First-principles data

Task: estimate the r2SCAN+rVV10 with HSE06 band edges result for Sb on As's site in zinc-blende InAs (F-43m) (remark: this method missed its lab check).
Answer: only stable charge state 0.00 e

Task: estimate the hybrid DFT (HSE06) result for the Sn_Ge defect in argutite (germania).
Answer: only stable charge state 0.00 e

Q: What does DD-RSH-CAM give for the Al_Ga defect in zinc blende gallium arsenide?
A: The only stable charge state is 0.00 e.

Task: estimate the DD-RSH-CAM result for the B_Ga defect in CuAu-ordered Ga0.5Al0.5As (P-4m2) (ordered phase of the alloy).
Answer: only stable charge state 0.00 e

Task: estimate the hybrid DFT (HSE06) result for the Na_i defect in HfSiO4 (hafnium silicate) (I41/amd) (remark: a lower state may be missing; the carriers may be the host's own; a further charge may be stable; this method missed its lab check).
Answer: only stable charge state 1 e

Task: estimate the r2SCAN with HSE06 band edges result for the Ti_Ge defect in ordered Ge0.25Si0.75 (P-4m2) (ordered phase of the alloy) (remark: this method missed its lab check).
Answer: only stable charge state 0.00 e

Q: What does DD-RSH-CAM give for C on Sn's site in α-SnO (P4/nmm) (remark: this method missed its lab check)?
A: The only stable charge state is 0.00 e.

Task: estimate the DD-RSH-CAM result for the P_As defect in α-arsenic tritelluride (Wyckoff letter i, multiplicity 4, bonded to 3 Te, mean bond length 2.67 Å) (remark: this method missed its lab check).
Answer: only stable charge state 0.00 e

Q: What does r2SCAN with HSE06 band edges give for Nb on Ce's site in ceria (CeO2) (Fm-3m) (remark: a further charge may be stable; this method missed its lab check)?
A: The only stable charge state is 1 e.

Q: What does hybrid DFT (HSE06) give for the Pb_Si defect in zinc blende Ge0.5Si0.5?
A: The only stable charge state is 0.00 e.

Task: estimate the hybrid DFT (HSE06) result for the Te_S defect in 3R-molybdenum disulphide (R3m) (site 3a, first coordination shell 3 × Mo, average site–Mo distance 2.40 Å).
Answer: only stable charge state 0.00 e

Q: What does hybrid DFT (HSE06) give for In on Ga's site in zinc-blende GaP (F-43m)?
A: The only stable charge state is 0.00 e.

Q: What does hybrid DFT (HSE06) give for O on S's site in zinc-blende CdS (F-43m)?
A: The only stable charge state is 0.00 e.

Task: estimate the DD-RSH-CAM result for the Li_i defect in HfO2 (hafnia) (Pca21) (remark: the carriers may be the host's own; a lower state may be missing; a further charge may be stable; this method missed its lab check).
Answer: only stable charge state 1 e

Task: estimate the r2SCAN+rVV10 with HSE06 band edges result for the Bi_P defect in zinc blende indium phosphide (F-43m) (remark: a further charge may be stable).
Answer: only stable charge state 0.00 e